Calculations on trigonal LaYCN2O2 (No. 156) with DFT-HSE06 yield an a of 3.855 angstrom, a lattice parameter c of 8.277 angstrom, a ρ of 4.674 g/cm^3, an average nearest-neighbor distance of 1.827 angstrom, a shortest N–neighbor distance in the first coordination shell of 1.222 angstrom and a maximum distance from N to its first-shell neighbors of 1.225 angstrom.
Calculations on rhombohedral H3SBr (No. 160) with HSE06+D3 yield an a of 5.490 angstrom, a lattice parameter c of 9.073 angstrom, a ρ of 2.419 g/cm^3, an average nearest-neighbor distance of 1.556 angstrom, a shortest H–neighbor distance in the first coordination shell of 1.383 angstrom and a maximum distance from H to its first-shell neighbors of 1.383 angstrom.